Computed values

At the HSE06 on r²SCAN geometries level, an In atom (bonded to 4 O; 3.71 Å from the defect) at an O vacancy (charge +2; the missing O was bonded to 1 In, 2 Ga and 1 Zn; nearest metals Ga at 2.1 Å, In at 2.2 Å, Ga at 2.3 Å, Zn at 2.4 Å and Ga at 3.6 Å) in a-InGaZnO4 (cooling rate 270 K/ps) (remark: such values missed their lab check, which had only other elements; a learned potential made the glass) shows a quadrupole coupling constant C_Q of ¹¹⁵In of 228 MHz.
At the HSE06 on r²SCAN+rVV10 geometries level, a freestanding (011)-oriented ZrO2 thin film 8 cation layers thick, cut from the ferroelectric orthorhombic Pca2_1 phase (c as the polar axis, biaxial strain of -1.5%, no adsorbates, positive and negative faces defined by the unrelaxed slab's polarization) (remark: not checked against measurements; the film left that phase as it relaxed, and what it became depends on the search; the k-mesh can miss a band edge) shows an ionization energy at the positive polar face of 6.78 eV, an ionization potential (IP) of the negative polar face of 6.78 eV, an electron affinity of the positive polar surface of 1.67 eV, an EA of the negatively polarized surface of 1.66 eV and a calculated band gap (counting any surface states) of 5.11 eV.
According to LAK with a full core hole on r²SCAN geometries, a random O atom in amorphous Ga2O3 (defect-free) (remark: such values missed their lab check; a learned potential made the glass) has an O K-edge NEXAFS centroid position (528 to 548 eV, broadened by 1 eV, energy axis calibrated on the experimental ZnO peak, mean of 32 absorbing sites) of 538.93 eV, a min E_centroid across 32 sites for O K-edge XAS (528–548 eV, 1 eV broadening, calibrated on the measured ZnO peak) of 538.44 eV, a highest O K-edge XAS centroid among 32 sites (528–548 eV window, 1 eV broadening, aligned to the experimental peak of ZnO) of 539.24 eV, a 1σ spread of the O K-edge absorption centroid over 32 sites of 0.19 eV, an O K-edge NEXAFS centroid position (528 to 548 eV, broadened by 1 eV, energy axis calibrated on the experimental ZnO peak, mean of the 28 absorbing sites with a first coordination shell of 3 Ga) of 538.93 eV and an O K-edge NEXAFS centroid position (528 to 548 eV, broadened by 1 eV, energy axis calibrated on the experimental ZnO peak, mean of the 4 absorbing sites with a first coordination shell of 4 Ga) of 538.89 eV.
At the PBE0-D3(BJ) on r²SCAN+rVV10 geometries level, the reaction Ta-O + HF → Ta-F + H-O of one molecule with one Ta-O bond in amorphous Ta2O5 (at one 1.89 Å bond picked for a low product, with the attacked Ta bonded to 6 O, and the leaving O to 2 Ta at an angle of 151° to the bond) (remark: a learned potential made the glass; the molecule splits at another bond first; the attacked bond doesn't fully break) shows a calculated Eg (supercell, Γ, product state) of 5.47 eV.
According to HSE06 ΔSCF on r²SCAN+rVV10 geometries, an Al atom (in C4H10AlO4; bonded to 2 O, and to 2 O of the surface) of the adsorbed product of the step O-AlMe(OiPr)* + O3 → O-Al(OiPr)(OOOMe)* (earlier: AlMe2(OiPr) monomer binds at O-H and loses Me as CH4) on α-cristobalite SiO2(101) with 4.9 single silanols per nm² (coverage 0.61 per nm²) (remark: not checked against measurements; the product may have lower forms) has a shift in aluminum 2p3/2 binding energy from that of aluminum bonded to O and 2 C in dimethylaluminium isopropoxide vapour of 0.85 eV.
At the scalar-relativistic ωB97M-V level, a pair of neutral B and Pt atoms in vacuum (different orbitals for different spins, lowest state found) (remark: unlike r2SCAN's) shows a number of spin-up minus spin-down electrons with the atoms 0.2 Å apart of 1 and a number of spin-up minus spin-down electrons with the atoms 0.25 Å apart of 1.
At the r²SCAN-D4//rev-vdW-DF2 level, solid Ti(C4H9Se)2(C5H5)2 (C4H9Se has SMILES CC(C)(C)[Se-]) (C2/c molecular crystal, primitive cell of 2 formula units, disorder represented by an ordered model) (remark: the same calculation in rev-vdW-DF2 missed its lab check on differences between like compounds) shows a static energy of sublimation ΔE_sub, phonons and molecular vibrations excluded of 109.1 kJ mol⁻¹, a subl. enthalpy (298 K) of 107.2 kJ mol⁻¹ and a D4 term of the sublimation energy excluding zero-point and thermal effects of 78.3 kJ mol⁻¹.
According to RPBE//rev-vdW-DF2, the conversion of adsorbed Al(CH3)2Cl and adsorbed TiI4 into adsorbed Al(CH3)2ClI and adsorbed TiI3 on Al-terminated Al3Ti(110) (remark: this method puts whole depositions too far uphill; an adsorbate has partly split) has a reaction energy E_rxn, non-interacting separate adsorbates of -0.39 eV.
According to PBEsol on HSE06 geometries, C on O's site next to a vacancy of O in HfZrO4 in Pc (polar orthorhombic phase, Hf and Zr in alternate (001) planes, charge +3, spin 1/2, on the O site with 1 Hf and 2 Zr at a mean 2.11 Å and the O site with 2 Hf and 1 Zr at a mean 2.11 Å, about C1 symmetry, nucleus: Zr with 6 O at 2.04 to 2.28 Å and 1 C at 2.27 Å, 2.27 Å from the atom with the most spin) (remark: the isotropic part lacks core polarization) has a ⁹¹Zr dipolar hyperfine term T (A∥ = a_iso + 2T) of -7.34 MHz.
According to RPBE//r²SCAN+rVV10, the removal of one surface atom as WO2(g) on O/W(110) with 7.1 O atoms nm⁻² adsorbed on the originally clean surface (periodic surface cell, 0.85 nm² in area) (remark: not checked against measurements; an upper bound) has a ΔE_rem (minimum over sites found, any ligands supplied by the surface) of 8.50 eV.
At the ωB97M-V/SMD//B3LYP-D4 level, acid hydrolysis of the Si–N bond in the silicon nitride cluster model Si(NH2)2F-NH2 by H3O⁺ in aqueous solution (3 additional explicit water molecules, 1 M etchant, associative mechanism) (remark: this method missed its lab check; ωB97M-V's Si-N barriers are far below those from measured etch rates) shows a Gibbs free energy barrier at 25 °C (largest rise from the reactants or any preceding minimum, including off-path minima) of 43.6 kJ mol⁻¹ and a log10 of the Eyring rate constant per bond (s⁻¹) at 25 °C and 1 M etchant of 5.2.
At the PBE0-D3(BJ)//ωB97X-D3(BJ) level, the gas-phase dissociative ionization e⁻ + HfCp(NH2) → Hf(NH2) + Cp⁺ + 2 e⁻ (remark: not checked against measurements) shows a thermodynamic threshold energy at 0 K of 12.56 eV.